We ran GGA-PBEsol on a (11-20) slab of Ta2C (about 8 Å thick) and found that its density of states within about 0.2 eV of the Fermi energy is 0.829 states/eV per atom.

We ran LDA on the (001) surface of orthorhombic W2TaSi6 [Fmmm] (13.8 Å film) and found that its density of states within about 0.2 eV of the Fermi energy is 0.479 states/eV per atom.